Computed values

| formula | symmetry | case | functional | remark | result | experiment |
|---|---|---|---|---|---|---|
| CoCu2Al4 | No. 12 | (001) slab, 8.0-Å-thick slab | BEEF-vdW | - | calculated band gap 0.00 eV | - |
| HoPd2Si2 | No. 139 | - | SCAN+rVV10 | - | density of states within about 0.2 eV of the Fermi level 0.621 states/eV per atom; spin polarisation near the Fermi level -26.51 %; largest spin moment on one atom 3.931 μB | ordered moment = 7.7 μB (for Ho) |
| Hf2Ag5Au3 | Amm2 | - | WC | - | density of states within about 0.4 eV of the Fermi level 0.495 states/eV per atom | - |
| Sc2BiO2 | I4/mmm | (101) surface, 7.0 Å film | PBEsol | - | surface energy 0.97 J/m2 | - |
| hafnium germanate (HfGeO4) | No. 125 | neutral Ge vacancy defect, 48-atom host supercell, chemical potentials taken from the elemental phases | SOGGA11 | doubtful: it includes the strain energy of another functional's geometry | formation energy 11.09 eV | - |
| Ag3PSe4 | No. 31 | - | MS-PBEl | - | calculated widest gap near the Fermi level 0.764 eV; calculated gap between filled and empty levels 0.764 eV | - |
| CdSn2Te3 | I4/mmm | neutral Te-on-Sn antisite, 30-atom cell, from the pure elements | rev-vdW-DF2 | doubtful: it includes the strain energy of another functional's geometry | formation energy 1.12 eV | - |
| Sr5Ag2In | Fmmm | Na substituting for Sr (9-fold site), 1 in 20 | HSE06 | - | density of states within about 0.4 eV of the Fermi level 0.589 states/eV per atom | - |
| Pd8Te | - | (110)-oriented slab, t ≈ 12 Å, outermost Pd atoms replaced with Cu | PBEsol | - | calculated band gap 0.00 eV | - |
| ScPd2AgGa2 | No. 164 | (11-20) slab, 8.8-Å-thick slab | r2SCAN+D3(BJ) | - | work function 4.41 eV | - |
| Rb2AsOF5 | I4mm | neutral Rb vacancy, 36-atom cell, from the pure elements | PBEsol | - | formation energy 5.30 eV | - |
| NbNi5 | No. 2 | - | r2SCAN | - | lattice constant a 3.550 Å; lattice constant b 4.411 Å; lattice constant c 5.102 Å; density 9.288 g/cm³; mean distance to the nearest neighbour 2.487 Å; mean distance from Nb to its 12 nearest neighbours 2.552 Å | - |